Simulation summary

Th2CO2 (space group P-3m1) | r2SCAN | heat of formation: -2.6 eV per atom
Hf4Zn4Cd2Ba7O21 (space group I-4m2) | r2SCAN | heat of formation: -2.8 eV per atom
ThYO2N (space group P3m1) | r2SCAN | heat of formation: -3.1 eV per atom
KNa4Ca4As4O16F (space group I-4) | r2SCAN | heat of formation: -2.3 eV per atom
Sc6YSe8 (space group Fm-3m) | PBEsol | heat of formation: -1.8 eV per atom
BeZn3S4 (space group P-4m2) | r2SCAN | heat of formation: -1.0 eV per atom
Mn2SbTe (space group P-6m2) | r2SCAN | heat of formation: -0.3 eV per atom
CaTl4O3 (space group R-3m) | r2SCAN | heat of formation: -1.3 eV per atom
Ta3TiCu3O11 (space group C2/c) | r2SCAN+U | heat of formation: -2.5 eV per atom
SnCdGeAsP (space group P1) | HSE06 | heat of formation: 0.0 eV per atom
Mn2Sm2O7 (space group Fd-3m) | r2SCAN+U | heat of formation: -2.8 eV per atom
Ga2GeSe (space group R3m) | HSE06 | heat of formation: -0.3 eV per atom
NaPbLaTe3 (space group Imm2) | r2SCAN+rVV10 | heat of formation: -1.2 eV per atom
SnScS3 (space group C2/m) | r2SCAN | heat of formation: -1.3 eV per atom
InCsTe2 (space group I-42d) | r2SCAN+rVV10 | heat of formation: -0.9 eV per atom
Ti4LaBa2TlO12 (space group Amm2) | r2SCAN | heat of formation: -3.2 eV per atom
CdCN2 (space group P6_3/mmc) | r2SCAN+D4 | heat of formation: 0.0 eV per atom
Ru2Os4Ir (space group P63/mmc) | r2SCAN | heat of formation: 0.0 eV per atom
corundum-type Ga2O3 | r2SCAN+U | heat of formation: -2.2 eV per atom; vs measured: Ga2O3 (C2/m): formation enthalpy -1091 kJ/mol
CsTaAs2 (space group I-42d) | r2SCAN | heat of formation: -0.4 eV per atom
LiNa2K7Te (space group P-6m2) | r2SCAN | heat of formation: -0.3 eV per atom
Ni5Sr6O15 (space group P321) | r2SCAN+U | heat of formation: -2.0 eV per atom
Al6TiSc (space group Fm-3m) | r2SCAN | heat of formation: -0.4 eV per atom
Ni5Si3 (space group Amm2) | r2SCAN | heat of formation: -0.4 eV per atom
InScSe3 (space group R3m) | HSE06 | heat of formation: -1.3 eV per atom
CdGeSe3 (space group C222_1) | r2SCAN+rVV10 | heat of formation: -0.5 eV per atom
La4Tl3 (space group R-3) | r2SCAN | heat of formation: -0.5 eV per atom
Mg2Pb (space group Fm-3m) | r2SCAN | heat of formation: -0.2 eV per atom; vs measured: formation enthalpy -52.72 kJ/mol, or -0.1821 eV/atom (antifluorite, 300 K)
ordered Ba0.5Ca0.5Cu2O4 (space group Cmmm) | r2SCAN | heat of formation: -1.4 eV per atom
VPt2CuO7 (space group P-1) | r2SCAN+U | heat of formation: -1.2 eV per atom
ordered MgTe0.5S0.5 (space group I-42d) | r2SCAN+rVV10 | heat of formation: -1.3 eV per atom
Ru5CrB12 (space group P-6m2) | r2SCAN | heat of formation: -0.3 eV per atom